Calculated properties

- Ag3Sn, thin (100)-oriented layer, about 9 Å thick ({11-20} on the underlying hexagonal axes), with Au for the outermost Ag: HSE06 (remark: doubtful) DOS within ~0.2 eV of EF 0.377 states/eV per atom
- ordered Nb2W0.5Mo2.5 (space group P4/mmm), (110) face, 4.5 Å film: PBEsol (remark: doubtful) DOS within ~0.2 eV of EF 1.486 states/eV per atom
- ordered Hf0.5Ti0.5Ni, thin (11-20)-oriented layer, about 8 Å thick (on the ordered crystal's own axes): r²SCAN DOS within ~0.2 eV of EF 0.800 states/eV per atom
- Zr3Au (space group P4/mmm), (110) surface, 11.3 Å film: PBEsol DOS within ~0.2 eV of EF 1.230 states/eV per atom
- Co3NiCu2 (space group P-6m2): HSE06 (remark: doubtful: the cells may be in different spin or electronic states, so their differences needn't come from the stated change) DOS within ~0.2 eV of EF 0.397 states/eV per atom, spin polarization near EF -46.09 %
- Se6Ti2V (space group C2/m), ultrathin sheet, 2 layers: optB88-vdW DOS within ~0.2 eV of EF 0.502 states/eV per atom, spin polarization near EF 73.01 %, maximum spin magnetic moment on a single atom 1.210 Bohr magnetons
- AlW (space group Fd-3m): HSE06 DOS within ~0.2 eV of EF 0.143 states/eV per atom
- HfTiMoNi (space group P4mm): PBEsol DOS within ~0.2 eV of EF 0.860 states/eV per atom, average electron speed at the Fermi level 3.281 10⁵ m/s, Hill-averaged shear modulus GH 55.71 GPa, Hill-averaged Young's modulus 150.6 GPa, C11 252.3 GPa, C12 149.1 GPa
- Hf2Si2W (space group P4/mbm), (101) face, 13.0 Å film: PBEsol DOS within ~0.2 eV of EF 0.472 states/eV per atom
- PdPt5 (space group P4/mmm), (110) face, 5.9 Å film: PBEsol DOS within ~0.2 eV of EF 1.847 states/eV per atom
- Ru2RhCoAl4 (space group R3m), (11-20) surface, 6.2 Å film: PBEsol DOS within ~0.2 eV of EF 0.895 states/eV per atom
- Ge2La2Sc (space group P4/mbm), (100) face, 11.2 Å film: BEEF-vdW DOS within ~0.2 eV of EF 1.020 states/eV per atom
- AgCu9 (space group P4/mmm), (101) face, 10.2 Å film: LDA DOS within ~0.2 eV of EF 0.305 states/eV per atom
- hcp Er: BEEF-vdW DOS within ~0.2 eV of EF 6.566 states/eV per atom, average electron speed at the Fermi level 0.623 10⁵ m/s, spin polarization near EF -70.00 %, maximum spin magnetic moment on a single atom 2.378 Bohr magnetons [experiment: ordered moment = 9 μB (hcp, for Er, neutron diffraction)]
- N2ScTa (space group P6_3/mmc): PBEsol DOS within ~0.2 eV of EF 0.025 states/eV per atom
- L12 Fe3Ni: PBEsol DOS within ~0.2 eV of EF 1.448 states/eV per atom, average electron speed at the Fermi level 2.454 10⁵ m/s, spin polarization near EF 12.69 %, maximum spin magnetic moment on a single atom 1.924 Bohr magnetons
- AgNiPt2 (space group P4/mmm), (110) face, 7.7 Å film: r²SCAN DOS within ~0.2 eV of EF 0.864 states/eV per atom, spin polarization near EF -54.63 %, maximum spin magnetic moment on a single atom 1.099 Bohr magnetons
- IrTiV2 (space group F-43m): MS-B86bl DOS within ~0.2 eV of EF 0.760 states/eV per atom, average electron speed at the Fermi level 3.701 10⁵ m/s
- AlNiSc2, thin (110)-oriented layer, about 9 Å thick, with In for the outermost Al: LDA DOS within ~0.2 eV of EF 0.803 states/eV per atom
- CaRhPtGa2 (space group P4/nmm), (100) surface, 8.5 Å film: v2-sregTM DOS within ~0.2 eV of EF 0.407 states/eV per atom
- Ti2ZnN (space group Cmcm): PBEsol DOS within ~0.2 eV of EF 0.590 states/eV per atom
- Sn2Ta (space group P6_422), (0001) face, 9.8 Å film: r2SCAN-L DOS within ~0.2 eV of EF 0.983 states/eV per atom
- Ni2Sc2Zn, thin (010)-oriented layer, about 8 Å thick (on the ordered crystal's own axes), with Ir for the outermost Ni: HSE06 DOS within ~0.2 eV of EF 0.444 states/eV per atom
- FeInTi2 (space group P4/mmm), (110) face, 8.2 Å film: MS-B86bl DOS within ~0.2 eV of EF 0.907 states/eV per atom
- GaGeMg2 (space group P2_1/m), (010) face, 7.9 Å film: SOGGA DOS within ~0.2 eV of EF 0.428 states/eV per atom
- RhRu (space group P-3m1), (10-11) face, 9.0 Å film: r²SCAN DOS within ~0.2 eV of EF 1.324 states/eV per atom
- Sr2Pd4As3 (space group I-4m2), (100) surface, 8.5 Å film: HSE12s (remark: doubtful) DOS within ~0.2 eV of EF 0.375 states/eV per atom
- BiLaPt (space group P6_3mc): r²SCAN DOS within ~0.2 eV of EF 0.280 states/eV per atom
- BaLa3 (space group P4/mmm), (110) surface, 7.9 Å film: PBEsol DOS within ~0.2 eV of EF 1.751 states/eV per atom
- RuV4W, thin (110)-oriented layer, about 8 Å thick, with Fe for the outermost Ru: PBEsol DOS within ~0.2 eV of EF 0.996 states/eV per atom
- V4SiSb2 (space group I4/mcm), (101) surface, 8.4 Å film: PBEsol DOS within ~0.2 eV of EF 0.857 states/eV per atom
- SrIn8 (space group I4/mmm), (100) surface, 19.6 Å film: r2SCAN+D4 (remark: doubtful: the cells may differ in a second way, such as a distortion that only some of them made, so their differences needn't come from the stated change) DOS within ~0.2 eV of EF 0.475 states/eV per atom